Calculated properties

Within DD-r2SCAN, C_Al in α-Al2O3 (space group R-3c) (in its lowest form at each charge) (remark: not checked against measurements) is found to have a lowest principal value of the elastic dipole (positive if it expands the crystal) (charge -1, Fermi level at the valence band top) of 1.1 eV, a middle principal value of the elastic dipole (positive if it expands the crystal) (charge -1, Fermi level at the valence band top) of 3.4 eV and a highest principal value of the elastic dipole (positive if it expands the crystal) (charge -1, Fermi level at the valence band top) of 3.4 eV.
N_O-Cu_i in monoclinic HfO2 (space group P2_1/c) (in its lowest form at each charge) was studied in hybrid DFT (HSE06) (remark: the supercell may bias an open shell's anisotropy; not checked against measurements), where its lowest principal value of the elastic dipole (positive if it expands the crystal) (charge +1, Fermi level at the valence band top) equals 2.4 eV, its middle principal value of the elastic dipole (positive if it expands the crystal) (charge +1, Fermi level at the valence band top) equals 9.6 eV and its highest principal value of the elastic dipole (positive if it expands the crystal) (charge +1, Fermi level at the valence band top) equals 16.1 eV.
Cl_O-H_i in baddeleyite (O2Zr) (in its lowest form at each charge) was studied in DFT (r2SCAN) (remark: not checked against measurements), where its lowest principal value of the elastic dipole (positive if it expands the crystal) (charge 0) equals 3.0 eV, its middle principal value of the elastic dipole (positive if it expands the crystal) (charge 0) equals 6.8 eV and its highest principal value of the elastic dipole (positive if it expands the crystal) (charge 0) equals 17.7 eV.
Within RPBE, Zn_Ni in orthorhombic NiSi (space group Pnma) (remark: not checked against measurements) is found to have a lowest principal value of the elastic dipole (positive if it expands the crystal) of 4.1 eV, a middle principal value of the elastic dipole (positive if it expands the crystal) of 6.9 eV and a highest principal value of the elastic dipole (positive if it expands the crystal) of 8.1 eV.
Within DFT (r2SCAN), W on Ti's site next to a vacancy of Ti in rock-salt TiN (space group Fm-3m) (in the lowest form on its migration path) (remark: a rival form or path lies close; not checked against measurements) is found to have a lowest principal value of the elastic dipole (positive if it expands the crystal) of -5.1 eV, a middle principal value of the elastic dipole (positive if it expands the crystal) of -5.1 eV and a highest principal value of the elastic dipole (positive if it expands the crystal) of -3.0 eV.
P on N's site next to a vacancy of N in wurtzite AlN (space group P63mc) (in the lowest form on its migration path) was studied in DD-r2SCAN (remark: a rival form or path lies close; not checked against measurements), where its lowest principal value of the elastic dipole (positive if it expands the crystal) (charge +1, Fermi level at the valence band top) equals 16.3 eV, its middle principal value of the elastic dipole (positive if it expands the crystal) (charge +1, Fermi level at the valence band top) equals 16.8 eV and its highest principal value of the elastic dipole (positive if it expands the crystal) (charge +1, Fermi level at the valence band top) equals 22.8 eV.
Al on Si's site next to interstitial C in diamond cubic Si (space group Fd-3m) (in its lowest form at each charge) was studied in DFT (r2SCAN), where its lowest principal value of the elastic dipole (positive if it expands the crystal) (charge 0) equals -4.0 eV, its middle principal value of the elastic dipole (positive if it expands the crystal) (charge 0) equals 9.6 eV and its highest principal value of the elastic dipole (positive if it expands the crystal) (charge 0) equals 15.4 eV.
Within DFT (r2SCAN), Co on Au's site next to a vacancy of Au in Au (space group Fm-3m) (in the lowest form on its migration path) (remark: a rival form or path lies close; the same calculation in PBEsol missed its lab check) is found to have a lowest principal value of the elastic dipole (positive if it expands the crystal) of -11.8 eV, a middle principal value of the elastic dipole (positive if it expands the crystal) of -11.6 eV and a highest principal value of the elastic dipole (positive if it expands the crystal) of -11.6 eV.
Si_Ta-Va_Ta in bcc Ta (in the lowest form on its migration path) was studied in DFT (PBEsol) (remark: a rival form or path lies close; this method missed its lab check), where its lowest principal value of the elastic dipole (positive if it expands the crystal) equals -17.5 eV, its middle principal value of the elastic dipole (positive if it expands the crystal) equals -17.5 eV and its highest principal value of the elastic dipole (positive if it expands the crystal) equals -16.2 eV.
Mo_Co in fluorite-type CoSi2 (space group Fm-3m) was studied in RPBE (remark: not checked against measurements), where its lowest principal value of the elastic dipole (positive if it expands the crystal) equals 3.2 eV, its middle principal value of the elastic dipole (positive if it expands the crystal) equals 14.7 eV and its highest principal value of the elastic dipole (positive if it expands the crystal) equals 14.7 eV.
Within RPBE, F_i in C54-Si2Ti (in the lowest form on its migration path) (remark: a rival form or path lies close; not checked against measurements) is found to have a lowest principal value of the elastic dipole (positive if it expands the crystal) of 10.2 eV, a middle principal value of the elastic dipole (positive if it expands the crystal) of 11.0 eV and a highest principal value of the elastic dipole (positive if it expands the crystal) of 18.7 eV.
Interstitial Al in 4H-SiC (space group P63mc) (in the lowest form on its migration path) was studied in DFT (PBEsol) (remark: a rival form or path lies close; not checked against measurements), where its lowest principal value of the elastic dipole (positive if it expands the crystal) (charge +1, Fermi level at the valence band top) equals 17.2 eV, its middle principal value of the elastic dipole (positive if it expands the crystal) (charge +1, Fermi level at the valence band top) equals 18.8 eV and its highest principal value of the elastic dipole (positive if it expands the crystal) (charge +1, Fermi level at the valence band top) equals 23.2 eV.
In_Ga in wurtzite GaN (in its lowest form at each charge) was studied in hybrid DFT (HSE06) (remark: not checked against measurements), where its lowest principal value of the elastic dipole (positive if it expands the crystal) (charge 0) equals 8.7 eV, its middle principal value of the elastic dipole (positive if it expands the crystal) (charge 0) equals 9.2 eV and its highest principal value of the elastic dipole (positive if it expands the crystal) (charge 0) equals 9.2 eV.
Within hybrid DFT (HSE06), Al on C's site next to B on C's site in C (space group Fd-3m) (in its lowest form at each charge) is found to have a lowest principal value of the elastic dipole (positive if it expands the crystal) (charge 0) of 18.6 eV, a middle principal value of the elastic dipole (positive if it expands the crystal) (charge 0) of 37.5 eV and a highest principal value of the elastic dipole (positive if it expands the crystal) (charge 0) of 37.5 eV.
Within DFT (r2SCAN), Pd_i in β-Ga2O3 (space group C2/m) (in the lowest form on its migration path) (remark: not checked against measurements) is found to have a lowest principal value of the elastic dipole (positive if it expands the crystal) (charge 0) of 14.0 eV, a middle principal value of the elastic dipole (positive if it expands the crystal) (charge 0) of 21.6 eV and a highest principal value of the elastic dipole (positive if it expands the crystal) (charge 0) of 23.2 eV.
B_Ge-Va_Si in zinc-blende Si0.5Ge0.5 (an ordered alloy, in its lowest form at each charge) was studied in hybrid DFT (HSE06) (remark: not checked against measurements), where its lowest principal value of the elastic dipole (positive if it expands the crystal) (charge +1, Fermi level at the valence band top) equals -14.8 eV, its middle principal value of the elastic dipole (positive if it expands the crystal) (charge +1, Fermi level at the valence band top) equals -14.8 eV and its highest principal value of the elastic dipole (positive if it expands the crystal) (charge +1, Fermi level at the valence band top) equals -0.1 eV.